Simulation summary

Q: What does PW6B95-D3(BJ)//ωB97X-D3(BJ) give for the product complex of the gas-phase ligand exchange SnCl4 + AlH3 → SnHCl3 + AlH2Cl (singlet) (remark: not checked against measurements)?
A: The enthalpy change from the free reactants at 298 K is -142.9 kJ/mol.

Task: estimate the PW6B95-D3(BJ)//ωB97X-D3(BJ) result for an intermediate of the gas-phase oxidative addition Ir(acac)(CO) + CH4 → IrH(acac)(CH3)(CO) (singlet, with both the old and the new bonds; acac: acetylacetonate) (remark: not checked against measurements).
Answer: enthalpy change from the free reactants at 298 K -77.0 kJ/mol

Task: estimate the PW6B95-D3(BJ)//ωB97X-D3(BJ) result for the product complex of the gas-phase ligand exchange RhCl(PF3)2 + Zn(C2H5)2 → Rh(C2H5)(PF3)2 + Zn(C2H5)Cl (singlet) (remark: not checked against measurements).
Answer: enthalpy change from the free reactants at 298 K -169.4 kJ/mol

Q: What does PW6B95-D3(BJ)//ωB97X-D3(BJ) give for an intermediate along the IrCl(CO)3 + Si2H6 → Ir(SiH3)(CO)3 + SiH3Cl silylation pathway in the gas phase (singlet, whose only reacting bonds are the old Ir-Cl and the new Ir-Si, off the path) (remark: not checked against measurements)?
A: The enthalpy change from the free reactants at 298 K is -85.6 kJ/mol.

Task: estimate the PBE0-D3(BJ)//ωB97X-D3(BJ) result for the reactant complex of the gas-phase ligand exchange MoH2Cp2 + AlH3 → MoH3Cp + AlH2Cp (singlet) (remark: not checked against measurements).
Answer: enthalpy change from the free reactants at 298 K -100.9 kJ/mol

Q: What does PBE0-D3(BJ)//ωB97X-D3(BJ) give for the product complex of the gas-phase protolysis Nb((CH3)3CN)(N(CH3)2)3 + HCl → Nb((CH3)3CN)(N(CH3)2)2Cl + HN(CH3)2 (singlet) (remark: not checked against measurements)?
A: The enthalpy change from the free reactants at 298 K is -154.1 kJ/mol.

Task: estimate the ωB97M-V//ωB97X-D3(BJ) result for the initial complex formed between CuCl and HI in the gas phase before the oxidative-addition step that yields CuHClI (singlet) (remark: not checked against measurements).
Answer: enthalpy change from the free reactants at 298 K -89.3 kJ/mol

Task: estimate the PW6B95-D3(BJ)//ωB97X-D3(BJ) result for the reactant complex of the gas-phase insertion TaI5 + SiH2 → Ta(SiH2I)I4 (singlet) (remark: not checked against measurements).
Answer: enthalpy change from the free reactants at 298 K -148.9 kJ/mol